Computed values

crystal; space group; system; theory; remark; result; experiment
ordered Si0.5Ge0.5; P63mc, No. 186; on the lattice of SiSn; GFN1-xTB (tight binding); -; "shear modulus (Hill average) 26.44 GPa; Young's modulus (Hill average) 69.44 GPa; elastic constant C11 98.48 GPa; elastic constant C12 42.55 GPa; elastic constant C13 43.66 GPa; elastic constant C33 100.8 GPa"; -
arsenic trisulfide; -; nanosheet, +2% uniaxial strain in its plane, at right angles to a shortest lattice vector, other dimensions held; PBEsol+D3; -; electron affinity 3.7 eV; -
ordered Sc0.5Ga0.5N; P3m1, No. 156; -; PBEsol; -; "lowest optical phonon at the zone centre (negative if imaginary) 146.0 cm⁻¹; mean electronic relative permittivity 6.605"; -
GaP; R-3m; -; revPBE+D3(BJ); -; mean electron mass 0.28 m_e; GaP (F-43m): electron mass = 0.254 m_e
Cu2InAlTe4; I-4, No. 82; -1.2% uniaxial strain along [110]; LDA; doubtful: it includes the strain energy of another functional's geometry; energy relative to the unstrained cell -0.186 meV/atom; -
Co3NiCu3Zn; P-6m2, No. 187; at 4 GPa; r2SCAN; -; "density of states within about 0.2 eV of the Fermi level 0.651 states/eV per atom; spin polarisation near the Fermi level -50.41 %; largest spin moment on one atom 1.777 μB"; -
SbGaP2; P-4m2, No. 115; -; r2SCAN; -; "density of states within about 0.2 eV of the Fermi level 0.428 states/eV per atom; mean Fermi velocity 5.584 10⁵ m/s"; -
MoSiC2; R3m; -; PBE; -; "lattice constant a 3.113 Å; lattice constant c 16.77 Å; density 5.240 g/cm³; mean distance to the nearest neighbour 1.937 Å; shortest distance from C to its first shell of neighbours 1.879 Å; longest distance from C to its first shell of neighbours 2.024 Å"; -
cubic BaZrO3; Pm-3m; +2.25% uniaxial strain along [001]; PBEsol; doubtful; hole mass (harmonic mean over directions) 1.221 m_e; -
zinc germanium nitride; P3m1, No. 156; +2.25% biaxial strain in the (0001) plane; PBEsol; -; lowest optical phonon at the zone centre (negative if imaginary) 120.5 cm⁻¹; -
MnFePd3Ni3; Pmmm; -; LDA; -; net moment 1.2 μB/atom; -
VPtSi; F-43m, No. 216; -; MACE-MPA-0 (machine-learned potential); without LO-TO splitting; top optical phonon 264 cm-1; -
NaSnN; P63mc, No. 186; -3% uniaxial strain along [0001], other dimensions held; GW (G₀W₀@PBE); -; computed smallest direct gap 1.900 eV; -
Gd2AuAs4; P-4m2, No. 115; -; PBEsol; -; volume 21 Å³/atom; -
zinc-blende silicon carbide; -; -; revPBE; -; computed band gap 1.4 eV; band gap = 2.3 eV (β, sphalerite, 298 K)
AlB2N3; Fmm2; -; PBE; -; computed band gap 2.3 eV; -